According to HSE06@PBE, ordered Cd$_{0.5}$Zn$_{0.5}$S in P3m1 has a calculated lowest direct band-gap energy E$_{dir}$ of 2.395 eV.
According to GGA-PBEsol, Sr2Pd2In in C2/c has a density of states within about 0.2 eV of the Fermi energy of 0.420 states/eV per atom.
At the WC level, silica (SiO$_{2}$) in I$\bar{4}$m2 shows a hole conductivity effective mass (directional harmonic mean) of 1.971 m₀.
According to DFT-LDA, BaSrTiSnO$_{6}$ in Pmmm (+2.4% (100) biaxial strain, out-of-plane dimension fixed) has a calculated energy band gap of 2.36 eV.
At the PBE+D4 level, trigonal Te in P3121 shows a wavenumber of the lowest-lying optical phonon at the Brillouin zone centre (negative if imaginary) of 82.17 cm⁻¹.
At the r2SCAN meta-GGA level, B2 ScAl in Pm-3m (-2.4% biaxial strain in the (001) plane) shows an atomic volume of 19.0 Å³/atom.
At the r2SCAN+D3(BJ) level, Cd2TiSiO6 in Fm-3m shows an electron effective mass m* of 0.25 m₀.
At the GGA-PBEsol level, ordered Ge$_{0.5}$Si$_{0.5}$O$_{2}$ in Cmmm ([010]–[100] shear strain: +1.5%) shows a calculated energy band gap of 2.67 eV.
At the WC level, YAlN2 in R-3m shows an electron effective mass m* of 0.31 m₀.
According to GGA-PBEsol, ordered Cs$_{0.5}$Rb$_{0.5}$Ga$_{3}$ in Cm ([010]–[100] shear strain: +1.8%) has an E(ε) − E(0) of 0.656 meV per atom and a shear stress component of 0.466 GPa.
At the r2SCAN meta-GGA level, YScSi2O7 in C2 (+1.5% biaxial strain in the (001) plane) (remark: doubtful) shows a hole conductivity effective mass (directional harmonic mean) of 2.232 m₀.
According to CHGNet 0.3.0 (machine-learned potential), ordered Cd$_{0.75}$Zn$_{0.25}$Se in Pm (pressure: 4 GPa) (remark: without LO-TO splitting) has a top zone-centre optical mode of 201 cm⁻¹.
According to SevenNet-l3i5 (machine-learned potential), Cd2OFCl in Cmme has a ΔH$_{f}$ of -1.36 eV/atom.
At the PET-OMat-S (machine-learned potential) level, ordered In$_{0.1}$Ga$_{0.1}$Al$_{0.8}$As in Cm (ε$_{biax}$ = -1% in the (100) plane) shows an atomic volume of 23.8 Å³/atom.
According to optB86b-vdW, Li$_{2}$RhAlO$_{4}$ in P$\bar{3}$m1 has an atomic volume of 10.8 Å³/atom.
At the AM05 level, yttrium orthoaluminate (YAlO$_{3}$) in Imma (uniaxial strain ε = -0.75% along [001]) shows a calculated energy band gap of 4.43 eV.
At the rigid-ion Morse (force field) level, cobalt ferrite (CoFe$_{2}$O$_{4}$) in Fd$\bar{3}$m (ε$_{biax}$ = +0.5% in the (001) plane) shows an atomic volume of 10.3 Å³/atom.
At the rev-vdW-DF2 level, PbCdSe2 in P-6m2 shows a ΔH$_{f}$ of -0.29 eV/atom.
At the DFT-LDA level, B2 nickel monoaluminide shows an elastic constant C$_{44}$ of 134.8 GPa. Experiment gives it a C44 of 112.1 GPa (B2).
At the DFT-LDA level, germania (GeO$_{2}$) in P4$_{1}$2$_{1}$2 (remark: doubtful) shows a total-energy difference E − E_Fd$\bar{3}$m of -130.8 meV per atom.
At the r2SCAN+rVV10 level, MoOs2Al in Fm-3m shows a wavenumber of the lowest-lying optical phonon at the Brillouin zone centre (negative if imaginary) of 181.8 cm⁻¹.
According to PBE+D3(BJ), AuYH$_{4}$ in Cmmm (pressure: 4.5 GPa) has a density of states within about 0.2 eV of the Fermi energy of 0.091 states/eV per atom.
According to MACE-MPA-0 (machine-learned potential), Re2S2SeTe in P3m1 (remark: doubtful: it includes the strain energy of another functional's geometry) has a ΔH$_{f}$ of -0.09 eV/atom.
According to r2SCAN meta-GGA, 2H-gallium arsenide has a wavenumber of the lowest-lying optical phonon at the Brillouin zone centre (negative if imaginary) of 60.29 cm⁻¹.